Calculated properties

| formula | system | functional | remark | ⁷¹Ga QCC (C_Q) [MHz] |
|---|---|---|---|---|
| amorphous InGaZnO4 quenched at 3 K/ps | Ga atom (bonded to 4 O at 1.80 to 1.88 Å), quenched structure 5, no defects | r²SCAN with semicore states | such values missed their lab check; a learned potential made the glass; the sign means little, as η is near 1 | -12.0 |